Relaxed structures from a DFT study of interstitial Pt in B4C (Cm)

They can include metastable forms and reference structures, such as a clean host or a free molecule. Learned potentials proposed many of the starting structures, and made any amorphous part.

A periodic cell (B96C24Pt, charge +1, net moment 1 μB), relaxed in r2SCAN with forces of up to 0.52 eV/Å left:
121
Lattice="-4.8622 0 8.8409 -8.7521 -5.594 -0.0004 8.7521 -5.594 0.0004" pbc="T T T"
B 0.863 -9.741 0.511
B 0.861 -7.045 0.509
B 5.24 -6.954 0.519
B -3.414 -6.926 0.493
B 5.341 -4.253 0.494
B -3.512 -4.23 0.517
B 0.747 -4.158 0.465
B 0.766 -1.437 0.468
B -1.941 -9.284 1.34
B -1.944 -7.499 1.335
B -6.326 -6.335 1.306
B 2.386 -4.868 1.302
B -6.388 -4.638 1.35
B -2.023 -3.697 1.346
B -2.019 -1.898 1.345
B -0.561 -10.266 1.421
B 3.8 -7.491 1.423
B -4.736 -7.42 1.419
B 2.362 -6.556 1.354
B -0.566 -6.516 1.423
B -0.625 -4.706 1.432
B -4.952 -3.693 1.425
B 4.036 -3.728 1.423
B -0.614 -0.89 1.433
Pt 2.223 -2.825 1.482
B -3.344 -9.829 2.29
B 0.929 -9.748 2.269
B 0.925 -7.04 2.27
B 5.302 -6.965 2.27
B -3.345 -6.944 2.293
B -3.45 -4.218 2.269
B 0.806 -4.226 2.347
B 0.823 -1.373 2.348
B -2.473 -8.387 2.802
B -6.957 -5.564 2.793
B 1.785 -5.628 2.796
B -2.596 -2.795 2.789
B -4.229 -8.383 2.927
B -8.763 -5.554 2.915
B -0.02 -5.639 2.917
B -4.377 -2.796 2.891
C 1.068 -8.394 3.087
C -3.287 -5.582 3.11
C 5.461 -5.6 3.111
C 0.969 -2.792 3.261
B -0.249 -8.393 3.617
B -4.638 -5.583 3.572
B 4.109 -5.603 3.573
B -0.372 -2.806 3.669
C -1.581 -8.389 4.115
C -5.987 -5.593 4.061
C 2.759 -5.589 4.059
C -1.71 -2.796 4.105
C -5.047 -8.385 4.389
B 1.936 -8.391 4.403
C -9.464 -5.584 4.402
B -2.433 -5.585 4.436
C -0.717 -5.601 4.405
C -5.092 -2.794 4.373
B -2.432 -0.008 4.434
B -6.806 -8.39 4.476
B 2.803 -6.952 4.924
B -5.925 -6.949 4.937
B -5.946 -4.233 4.923
B 2.828 -4.236 4.936
B -1.566 -9.754 4.957
B -1.564 -7.026 4.958
B -1.581 -4.152 4.966
B -1.576 -1.441 4.964
B -4.441 -3.696 5.739
B -4.441 -1.896 5.737
B -4.412 -9.294 5.752
B -4.412 -7.49 5.751
B 1.352 -7.477 5.831
B -8.807 -6.505 5.772
B -0.061 -6.485 5.763
B -8.813 -4.703 5.759
B -0.056 -4.682 5.772
B -7.398 -3.708 5.833
B -3.003 -10.282 5.852
B -7.366 -7.479 5.874
B -3.003 -6.499 5.855
B -3.016 -4.681 5.863
B 1.388 -3.706 5.877
B -3.014 -0.91 5.864
B -1.49 -9.768 6.696
B -5.844 -6.966 6.68
B -1.49 -7.012 6.697
B 2.869 -6.963 6.662
B -5.883 -4.221 6.661
B -1.496 -4.156 6.711
B 2.909 -4.221 6.68
B -1.492 -1.435 6.708
B -5.039 -2.794 7.138
B -4.962 -8.391 7.19
B -9.37 -5.597 7.211
B -0.619 -5.586 7.213
B -6.727 -8.39 7.319
B -11.169 -5.594 7.319
B -2.419 -5.595 7.321
B -6.81 -2.796 7.298
C -1.353 -8.39 7.51
C -5.728 -5.595 7.493
C 3.029 -5.591 7.496
C -1.339 -2.794 7.541
B -7.075 -5.56 7.941
B 1.681 -5.624 7.946
B -2.696 -8.391 7.973
B -2.661 -2.801 8.183
C -4.13 -2.795 8.379
C -4.033 -8.393 8.489
C -8.397 -5.572 8.483
C 0.357 -5.608 8.484
B -9.089 -8.387 8.773
C -7.414 -8.386 8.795
B -0.494 -8.39 8.83
C -11.904 -5.58 8.8
B -4.901 -5.618 8.827
C -3.163 -5.615 8.797
B 3.86 -5.575 8.83
C -7.518 -2.793 8.808

A periodic cell (B96C24Pt, charge +4), relaxed in r2SCAN with forces of up to 0.78 eV/Å left:
121
Lattice="-4.8622 0 8.8409 -8.7521 -5.594 -0.0004 8.7521 -5.594 0.0004" pbc="T T T"
B -8.696 -5.602 0.014
C -6.97 -5.598 0.003
B 0.038 -5.601 0.013
B 0.894 -9.742 0.549
B -3.45 -6.984 0.496
B 0.915 -7.034 0.535
B 5.29 -6.935 0.523
B -3.465 -4.205 0.48
B 0.913 -4.166 0.534
B 5.288 -4.245 0.534
B 0.891 -1.462 0.546
B -1.934 -7.513 1.337
B 2.425 -6.487 1.337
B 2.423 -4.704 1.342
B -1.941 -3.683 1.326
B -1.957 -1.894 1.337
B -0.546 -10.283 1.449
B -1.957 -9.302 1.35
B 3.841 -7.434 1.418
B -6.37 -6.518 1.368
B -0.521 -6.506 1.447
B -6.344 -4.666 1.375
B -0.525 -4.687 1.442
B 3.838 -3.749 1.436
B -4.926 -3.61 1.418
B -4.912 -7.574 1.46
B -0.547 -0.914 1.453
B -3.396 -7.05 2.223
B -3.414 -4.13 2.203
B 0.945 -9.749 2.307
B 1.005 -7.019 2.274
B 5.353 -6.956 2.281
B 0.999 -4.176 2.277
B 5.36 -4.237 2.29
B 0.942 -1.444 2.311
B -5.332 -5.727 2.559
C -3.847 -5.579 2.556
B -2.494 -8.406 2.81
B 1.896 -5.596 2.786
B -2.499 -2.786 2.801
B -4.325 -8.434 2.921
B -8.766 -5.597 2.935
B -7.011 -5.585 2.889
B 0.134 -5.6 2.921
B -4.334 -2.762 2.897
C 1.116 -8.384 3.111
C 5.497 -5.599 3.113
C 1.12 -2.81 3.113
B -0.225 -8.393 3.591
B 4.155 -5.599 3.591
B -0.223 -2.8 3.589
Pt -2.629 -5.579 3.993
C -1.56 -8.416 4.109
C -5.889 -5.636 4.104
C 2.817 -5.6 4.095
C -1.56 -2.778 4.103
C -5.04 -8.418 4.412
B -11.16 -5.602 4.442
C -9.435 -5.601 4.426
C -0.478 -5.603 4.432
B -6.779 -2.785 4.424
C -5.044 -2.775 4.391
B 1.972 -2.828 4.433
B -4.464 -5.511 4.908
B -5.919 -4.222 4.944
B -1.528 -9.771 4.969
B -1.45 -7.071 4.954
B -5.921 -7.001 4.967
B 2.856 -6.954 4.954
B 2.858 -4.251 4.96
B -1.441 -4.121 4.955
B -1.52 -1.431 4.967
B -4.386 -9.315 5.784
B -4.435 -7.507 5.789
B -8.771 -6.504 5.784
B 0.025 -6.497 5.782
B -8.774 -4.707 5.779
B 0.022 -4.707 5.781
B -4.444 -3.721 5.782
B -4.382 -1.9 5.765
B -2.969 -10.291 5.877
B -7.362 -7.495 5.879
B 1.419 -7.497 5.876
B -3.007 -6.527 5.942
B -3.003 -4.687 5.945
B -7.363 -3.716 5.871
B 1.417 -3.709 5.882
B -2.966 -0.919 5.877
B -5.813 -9.827 6.715
B -5.869 -6.984 6.741
B -1.455 -7.028 6.703
B -10.206 -4.182 6.709
B -5.88 -4.227 6.741
B -1.451 -4.168 6.708
B -5.807 -1.385 6.707
B -1.452 -1.43 6.712
B -4.96 -8.395 7.249
B -9.328 -5.602 7.225
B -0.569 -5.598 7.225
B -4.961 -2.82 7.241
B -6.758 -8.414 7.344
B -11.117 -5.602 7.346
B -6.756 -2.789 7.335
B -2.359 -5.603 7.366
C -1.33 -8.398 7.514
C -5.71 -5.604 7.54
C 3.078 -5.61 7.538
C -1.326 -2.81 7.525
B -2.67 -8.402 7.999
B -7.054 -5.604 8.019
B 1.728 -5.592 8.011
B -2.669 -2.795 8.001
C -4.002 -8.398 8.527
C -8.395 -5.598 8.521
C 0.381 -5.584 8.504
C -4.004 -2.804 8.52
C -7.475 -8.404 8.821
B -0.46 -8.357 8.82
C -3.095 -5.598 8.827
C -7.469 -2.783 8.808
B -0.465 -2.827 8.837

A periodic cell (B96C24Pt, charge +3, net moment 1 μB), relaxed in r2SCAN with forces of up to 0.72 eV/Å left:
121
Lattice="-4.8622 0 8.8409 -8.7521 -5.594 -0.0004 8.7521 -5.594 0.0004" pbc="T T T"
B -4.367 -8.379 0.003
B 4.341 -8.377 0.006
B 0.929 -9.709 0.523
B 0.87 -7.019 0.527
B -3.494 -6.937 0.527
B 5.022 -6.854 0.549
B -3.529 -4.222 0.527
B 0.925 -4.16 0.524
B 5.265 -4.216 0.528
B 0.861 -1.452 0.543
B -2.18 -1.726 1.083
B -0.811 -0.664 1.099
B -1.977 -9.245 1.333
B -1.987 -7.463 1.341
B -6.312 -6.463 1.316
B -2.013 -3.708 1.319
B -0.536 -10.194 1.41
B -4.919 -7.475 1.436
B -0.571 -6.488 1.437
B 2.36 -6.509 1.359
B -6.344 -4.677 1.359
B -0.54 -4.678 1.44
B 2.417 -4.705 1.358
B 3.828 -3.696 1.446
B 3.735 -7.501 1.465
B -4.949 -3.694 1.453
B -3.406 -9.789 2.276
B 0.959 -9.761 2.284
B 0.938 -7.028 2.279
B -3.413 -6.946 2.275
B 5.255 -6.934 2.282
B -3.416 -4.203 2.287
B 1.011 -4.221 2.311
B -7.444 -7.106 2.37
Pt -0.596 -2.238 2.352
B -2.53 -8.368 2.794
B -6.894 -5.569 2.817
B 1.843 -5.631 2.806
B -4.317 -8.371 2.912
B -8.732 -5.587 2.939
B 0.037 -5.607 2.905
B -4.374 -2.77 2.935
B -2.618 -2.792 2.921
C 1.087 -8.401 3.107
C -3.28 -5.577 3.096
C 5.458 -5.567 3.102
C 1.164 -2.912 3.193
B -0.256 -8.382 3.592
B -4.617 -5.564 3.584
B 4.115 -5.571 3.576
C -1.596 -8.371 4.09
C -5.952 -5.564 4.103
C 2.78 -5.585 4.1
C -1.557 -2.757 4.185
B -2.446 -11.16 4.432
C -5.004 -8.368 4.42
B 1.956 -8.377 4.428
C -9.459 -5.552 4.412
B -2.429 -5.595 4.417
C -0.694 -5.611 4.375
C -5.067 -2.775 4.42
B -6.687 -8.365 4.458
B 0.183 -3.002 4.6
B -1.545 -7.018 4.947
B -1.551 -4.174 4.939
B -1.561 -9.724 4.955
B -5.893 -6.906 4.964
B 2.827 -6.94 4.965
B -5.915 -4.207 4.96
B 2.854 -4.247 4.966
B -1.576 -1.384 4.987
B -8.825 -6.461 5.749
B -0.069 -4.678 5.705
B -4.419 -9.284 5.789
B -7.38 -7.469 5.834
B -4.408 -7.469 5.787
B -0.013 -6.481 5.754
B -8.784 -4.661 5.766
B -4.416 -3.68 5.782
B -4.421 -1.878 5.791
B -2.996 -10.258 5.872
B 1.388 -7.466 5.852
B -2.981 -6.479 5.869
B -2.997 -4.666 5.862
B -7.366 -3.686 5.851
B 1.407 -3.667 5.865
B -3.009 -0.881 5.881
B -1.47 -9.737 6.7
B -10.234 -6.984 6.719
B -1.442 -6.984 6.694
B -5.85 -6.94 6.718
B 2.889 -6.948 6.719
B -5.855 -4.201 6.704
B -1.478 -4.152 6.704
B 2.88 -4.226 6.735
B -5.003 -8.378 7.231
B -9.338 -5.568 7.221
B -0.544 -5.548 7.211
B -4.98 -2.783 7.228
B -6.791 -8.376 7.349
B -11.125 -5.567 7.337
B -2.373 -5.571 7.331
B -6.795 -2.787 7.317
C -1.355 -8.36 7.512
C -5.729 -5.572 7.529
C 3.009 -5.574 7.526
C -1.328 -2.777 7.508
B -2.701 -8.35 7.98
B -7.066 -5.562 8.02
B -2.677 -2.779 7.973
B 1.805 -5.785 8.396
C -4.034 -8.361 8.5
C -8.409 -5.575 8.515
C 0.336 -5.569 8.514
C -4.008 -2.791 8.508
B -4.739 -11.127 8.738
C -7.505 -8.365 8.819
C -11.825 -5.555 8.821
B -4.844 -5.577 8.836
C -3.106 -5.581 8.821
C -7.549 -2.822 8.788

A periodic cell (B96C24Pt, charge +1, net moment 1 μB), relaxed in r2SCAN with forces of up to 0.22 eV/Å left:
121
Lattice="-4.8622 0 8.8409 -8.7521 -5.594 -0.0004 8.7521 -5.594 0.0004" pbc="T T T"
B -4.392 -2.815 0.01
B 4.36 -2.799 0.012
B -0.013 -5.608 0.052
B 0.843 -9.761 0.5
B -3.54 -6.959 0.541
B 0.868 -7.046 0.513
B 5.227 -6.968 0.535
B -3.539 -4.249 0.542
B 0.867 -4.166 0.512
B 5.229 -4.24 0.534
B 0.846 -1.448 0.499
B -2.02 -9.292 1.338
B -2.015 -7.49 1.347
B -6.4 -6.506 1.314
B 2.38 -6.508 1.328
B -6.4 -4.706 1.313
B 2.381 -4.704 1.326
B -2.015 -3.722 1.35
B -2.02 -1.918 1.336
B -0.607 -10.285 1.408
B -4.975 -7.489 1.439
B 3.79 -7.495 1.429
B -4.975 -3.717 1.441
B 3.79 -3.712 1.431
B -0.606 -0.923 1.41
B -0.571 -6.515 1.455
B -0.573 -4.695 1.451
B 0.91 -9.773 2.239
B 0.91 -1.436 2.238
B -3.455 -6.963 2.286
B 0.951 -7.03 2.257
B 5.303 -6.982 2.273
B -3.454 -4.244 2.287
B 0.949 -4.181 2.256
B 5.303 -4.225 2.272
B -6.997 -5.606 2.713
B -2.577 -8.394 2.788
B 1.831 -5.605 2.766
B -2.578 -2.813 2.788
B -4.376 -8.401 2.896
B -8.768 -5.605 2.875
B 0.066 -5.607 2.897
B -4.377 -2.806 2.897
C 1.07 -8.401 3.073
C -3.3 -5.604 3.12
C 5.44 -5.604 3.086
C 1.066 -2.811 3.069
B -0.278 -8.433 3.523
B 4.097 -5.604 3.55
B -0.282 -2.774 3.515
B -4.623 -5.598 3.763
C -6.092 -5.605 3.957
C -1.602 -8.418 4.06
C 2.76 -5.604 4.065
C -1.603 -2.787 4.059
C -5.118 -8.416 4.374
B 1.9 -8.385 4.407
C -9.477 -5.603 4.384
B -2.295 -5.605 4.351
C -0.621 -5.605 4.372
B 6.298 -5.606 4.407
C -5.113 -2.79 4.375
B 1.892 -2.831 4.404
B -1.584 -9.763 4.935
B -1.483 -7.066 4.913
B -6.061 -6.972 4.884
B 2.791 -6.953 4.929
B -6.071 -4.254 4.887
B 2.794 -4.256 4.926
B -1.479 -4.143 4.909
B -1.581 -1.445 4.936
B -4.433 -7.66 5.726
B -4.386 -3.532 5.713
B -3.023 -10.298 5.838
B -4.457 -9.357 5.766
B -7.441 -7.513 5.848
B 1.367 -7.481 5.839
B -8.842 -6.505 5.764
B -2.797 -6.549 5.841
B -0.012 -6.499 5.757
B -8.844 -4.706 5.759
B -0.011 -4.714 5.754
B -2.794 -4.644 5.834
B 1.367 -3.73 5.839
B -4.461 -1.846 5.771
B -3.022 -0.906 5.844
Pt -4.609 -5.589 5.904
B -7.442 -3.698 5.853
B -1.521 -9.774 6.686
B -1.415 -7.045 6.709
B 2.856 -6.959 6.688
B 2.858 -4.252 6.684
B -1.412 -4.16 6.709
B -1.519 -1.432 6.687
B -6.003 -7.037 6.759
B -6.019 -4.185 6.776
B -5.032 -8.436 7.212
B -9.418 -5.602 7.206
B -0.542 -5.603 7.219
B -5.03 -2.777 7.212
B -6.84 -8.447 7.332
B -11.199 -5.603 7.308
B -2.298 -5.601 7.344
B -6.834 -2.767 7.336
C -1.36 -8.41 7.528
C 2.999 -5.604 7.504
C -1.357 -2.797 7.527
C -5.857 -5.615 7.68
B -2.711 -8.413 7.991
B 1.682 -5.604 8.034
B -2.709 -2.798 7.991
B -7.196 -5.604 8.097
C -4.061 -8.399 8.477
C -8.536 -5.602 8.523
C 0.35 -5.604 8.532
C -4.058 -2.809 8.478
C -7.537 -8.408 8.82
C -11.914 -5.604 8.789
C -3.117 -5.602 8.806
B 3.866 -5.605 8.82
C -7.535 -2.797 8.822

A periodic cell (B252C63Pt, charge +2), relaxed in r2SCAN with forces of up to 0.19 eV/Å left:
316
Lattice="1.4589 0 13.2618 -10.6971 -8.391 -4.4211 10.6971 -8.391 4.4211" pbc="T T T"
B -8.28 -9.164 -3.1
B -8.323 -7.439 -3.064
B -5.243 -12.601 -2.124
B -5.263 -9.714 -2.116
B -5.367 -7.001 -2.146
B -4.369 -11.164 -1.616
B -8.878 -8.367 -1.619
B -4.503 -5.584 -1.631
B -6.126 -11.14 -1.452
B -6.297 -5.587 -1.516
C -5.218 -8.361 -1.304
B -2.253 -5.592 -0.868
B -2.15 -11.19 -0.817
B -6.564 -8.359 -0.823
C -3.483 -11.185 -0.306
C -7.916 -8.392 -0.346
C -3.573 -5.594 -0.328
C -2.635 -13.986 -0.021
B -4.361 -8.384 0.018
C -2.638 -8.394 -0.017
B -0.091 -5.649 -0.009
C -2.662 -2.8 -0.03
B 0.866 -15.336 0.519
B -3.487 -12.552 0.537
B 0.878 -12.632 0.524
B -3.49 -9.825 0.54
B 0.871 -9.773 0.525
B -7.868 -9.746 0.53
B 0.827 -7.089 0.51
B -7.874 -7.028 0.526
B -3.508 -6.952 0.536
B -3.536 -4.233 0.525
B 0.676 -4.162 0.484
B 0.798 -1.435 0.477
B -1.999 -14.886 1.349
B 2.385 -12.093 1.345
B 2.382 -10.294 1.347
B -6.368 -6.497 1.346
B 2.162 -4.957 1.305
B -2.047 -3.705 1.348
B -2.016 -1.906 1.347
B -0.577 -15.864 1.431
B -1.987 -13.094 1.353
B -0.568 -12.109 1.43
B -6.362 -10.286 1.354
B -0.572 -10.293 1.433
B -4.941 -9.303 1.439
B -1.992 -9.298 1.358
B -4.948 -7.486 1.442
B -2.017 -7.511 1.351
B 2.333 -6.609 1.374
B -0.611 -6.548 1.432
B -0.67 -4.731 1.443
B -0.597 -0.906 1.434
Pt 2.285 -2.985 1.464
B 0.933 -15.343 2.28
B -3.423 -12.564 2.282
B 0.948 -12.617 2.271
B 5.32 -12.555 2.271
B -7.801 -9.763 2.282
B -3.432 -9.818 2.285
B 0.94 -9.79 2.273
B 5.321 -9.811 2.273
B 0.884 -7.087 2.292
B -7.804 -7.02 2.274
B -3.437 -6.971 2.283
B 5.32 -6.962 2.279
B -3.469 -4.221 2.276
B 0.876 -1.393 2.323
B 0.764 -4.245 2.355
B -2.554 -13.989 2.798
B 1.822 -11.198 2.792
B -2.564 -8.396 2.801
B 6.195 -8.387 2.792
B 1.745 -5.68 2.823
B -2.6 -2.801 2.789
B 0.023 -11.203 2.899
B -4.356 -8.396 2.911
B 4.402 -8.393 2.91
B -0.059 -5.671 2.927
C 1.07 -13.983 3.105
C -3.297 -11.192 3.107
C 5.443 -11.182 3.094
C -7.674 -8.393 3.104
C 1.053 -8.436 3.117
C -3.316 -5.595 3.104
C 5.459 -5.58 3.109
C 0.973 -2.791 3.234
B -0.27 -13.969 3.592
B -4.639 -11.191 3.586
B 4.102 -11.189 3.576
B -9.018 -8.385 3.578
B -0.284 -8.435 3.605
B 8.471 -8.392 3.562
B -4.658 -5.596 3.581
B 4.108 -5.608 3.582
B -0.368 -2.805 3.687
C -1.61 -13.987 4.087
C -5.979 -11.189 4.086
C 2.766 -11.191 4.084
C -1.624 -8.392 4.092
C 7.139 -8.39 4.083
C -5.993 -5.594 4.086
C 2.754 -5.596 4.058
C -1.71 -2.801 4.107
B 1.948 -13.988 4.421
C 3.679 -13.985 4.395
B -2.427 -11.191 4.425
C -0.692 -11.195 4.388
B 6.303 -11.185 4.418
B -6.804 -8.396 4.425
C -5.073 -8.392 4.399
B 1.945 -8.399 4.422
C 3.677 -8.392 4.395
B 10.666 -8.37 4.416
B -2.458 -5.602 4.432
C -0.735 -5.615 4.409
B 6.331 -5.593 4.433
C 3.716 -2.787 4.406
B 1.949 -2.796 4.469
B -1.554 -12.626 4.946
B 2.816 -12.551 4.945
B -5.927 -9.829 4.948
B -1.552 -9.758 4.943
B 2.819 -9.831 4.946
B 7.182 -9.752 4.943
B -5.936 -6.956 4.946
B 2.819 -6.96 4.941
B 7.195 -7.033 4.949
B 2.826 -4.239 4.942
B -1.578 -7.039 4.956
B -1.589 -4.168 4.959
B -0.03 -10.291 5.748
B -0.05 -15.884 5.763
B 1.378 -13.084 5.85
B 4.319 -13.087 5.762
B -0.034 -12.093 5.75
B 5.735 -10.275 5.849
B -4.417 -9.292 5.767
B 4.325 -9.285 5.761
B -4.429 -7.493 5.765
B 1.371 -7.481 5.849
B 4.327 -7.484 5.763
B -0.057 -6.496 5.763
B -0.058 -4.692 5.762
B 4.337 -3.702 5.77
B -0.056 -0.906 5.766
B 1.376 -14.9 5.852
B -2.99 -12.095 5.864
B 5.725 -12.091 5.85
B -2.987 -10.278 5.859
B -7.376 -9.31 5.856
B 1.382 -9.299 5.852
B -7.375 -7.49 5.855
B -3.014 -6.508 5.866
B 5.752 -6.5 5.857
B -3.018 -4.694 5.869
B 5.76 -4.683 5.86
B 1.38 -3.711 5.868
B 1.38 -1.886 5.872
B -1.462 -12.611 6.688
B 2.89 -12.565 6.693
B -5.853 -9.818 6.695
B -1.453 -9.764 6.682
B 2.896 -9.812 6.693
B 7.247 -9.764 6.692
B -5.861 -6.969 6.694
B -1.484 -7.016 6.698
B 2.89 -6.965 6.692
B 7.264 -7.018 6.699
B -1.494 -4.173 6.697
B 2.897 -4.224 6.697
B 3.764 -13.987 7.212
B -0.571 -11.189 7.194
B -4.981 -8.388 7.209
B 3.766 -8.386 7.21
B -0.613 -5.593 7.209
B 3.771 -2.799 7.22
B 1.972 -13.99 7.322
B -2.341 -11.181 7.307
B 6.315 -11.185 7.32
B -6.779 -8.396 7.317
B 1.973 -8.389 7.321
B 10.696 -8.363 7.336
B -2.41 -5.595 7.333
B 6.347 -5.592 7.333
B 1.975 -2.798 7.331
C -1.339 -13.981 7.518
C -5.693 -11.169 7.536
C 3.031 -11.188 7.514
C -1.32 -8.396 7.509
C 7.388 -8.393 7.522
C -5.726 -5.593 7.517
C 3.024 -5.593 7.522
C -1.367 -2.796 7.511
B 1.693 -11.188 7.993
B 6.046 -8.39 8
B -2.666 -8.347 7.953
B 1.679 -5.596 7.995
C 0.356 -11.188 8.5
C -3.999 -8.353 8.477
C 4.709 -8.386 8.506
C 0.337 -5.594 8.493
B -0.47 -13.985 8.839
C 1.26 -13.992 8.814
C -3.008 -11.163 8.794
B 3.89 -11.188 8.842
C 5.617 -11.184 8.819
B -4.678 -11.15 8.757
C -7.511 -8.386 8.808
B -0.465 -8.387 8.834
C 1.261 -8.385 8.813
B 8.252 -8.385 8.846
C 9.986 -8.387 8.822
B -4.861 -5.587 8.838
C -3.129 -5.585 8.821
B 3.893 -5.589 8.845
C 5.623 -5.59 8.826
B -0.497 -2.794 8.828
C 1.239 -2.797 8.806
B -3.861 -12.613 9.338
B -3.875 -9.693 9.333
B 0.373 -4.233 9.349
B 0.391 -15.424 9.363
B 0.415 -12.553 9.359
B 4.762 -12.623 9.367
B 0.406 -9.826 9.357
B 9.111 -9.822 9.379
B 4.759 -9.75 9.367
B -3.978 -7.014 9.364
B 0.397 -6.951 9.359
B 4.764 -7.027 9.369
B 9.133 -6.951 9.37
B -3.993 -4.15 9.365
B 4.763 -4.151 9.376
B 0.377 -1.357 9.35
B 1.904 -14.895 10.182
B 1.915 -13.095 10.181
B -2.381 -12.069 10.183
B 6.269 -12.085 10.189
B -2.401 -10.271 10.171
B 6.268 -10.284 10.188
B 1.909 -9.285 10.179
B 1.903 -7.485 10.183
B -2.473 -6.486 10.186
B 6.27 -6.486 10.194
B -2.485 -4.686 10.181
B 6.272 -4.686 10.2
B 1.881 -3.697 10.168
B 1.887 -1.896 10.17
B -1.05 -14.888 10.273
B -1.008 -13.076 10.274
B 3.323 -12.098 10.275
B 3.32 -10.28 10.275
B -5.223 -10.183 10.271
B -1.017 -9.283 10.27
B 7.682 -9.288 10.286
B -1.048 -7.48 10.267
B 7.69 -7.473 10.281
B -5.422 -6.489 10.274
B 3.32 -6.498 10.271
B 3.311 -4.675 10.276
B -1.073 -3.701 10.257
B -1.072 -1.882 10.258
B 0.463 -15.407 11.111
B 0.489 -12.567 11.109
B 4.837 -12.608 11.115
B 0.479 -9.813 11.107
B 4.832 -9.765 11.116
B 9.202 -9.81 11.118
B 0.46 -6.973 11.104
B 4.834 -7.014 11.119
B 9.214 -6.967 11.116
B 0.434 -4.22 11.09
B 4.83 -4.158 11.133
B 0.437 -1.37 11.094
B 1.347 -13.991 11.627
B 5.708 -11.185 11.634
B 1.339 -8.395 11.622
B 10.084 -8.39 11.632
B 5.703 -5.586 11.645
B 1.287 -2.796 11.573
B -0.447 -13.983 11.747
B 3.914 -11.19 11.747
B -0.452 -8.392 11.746
B 3.894 -5.601 11.738
B -0.488 -2.797 11.726
B 8.286 -8.383 11.751
C 0.626 -11.19 11.921
C 4.961 -8.387 11.943
C 0.551 -5.598 11.919
B 3.628 -13.978 12.403
B 7.99 -11.183 12.414
B 3.614 -8.421 12.401
B 8.01 -5.612 12.394
B 3.678 -2.848 12.563
C 2.212 -2.802 12.823
C 2.291 -13.989 12.919
C 6.654 -11.181 12.926
C 2.275 -8.425 12.915
C 11.034 -8.388 12.916
C 6.675 -5.589 12.925
C 3.198 -11.196 13.241
C 7.562 -8.381 13.24
C 3.116 -5.683 13.212
B 1.468 -11.2 13.259
B 5.829 -8.388 13.262
B 6.703 -9.823 13.786
B 6.706 -6.948 13.792
B 8.21 -9.284 14.601
B 8.217 -7.482 14.609
B 5.264 -13.072 14.694
B 5.262 -9.304 14.697
B 5.268 -7.501 14.704
B 5.625 -3.553 14.705
C 11.276 -8.392 16.354
